| Crystal | Space group | Functional | Remark | ΔE$_{mix}$ vs. P4/nmm LaOCl and P4/nmm LuOCl [meV per atom] |
|---|---|---|---|---|
| LaLuO$_{2}$Cl$_{2}$ | Imma | RPBE | doubtful: the cell and its end members may not have kept one structure | 22.68 |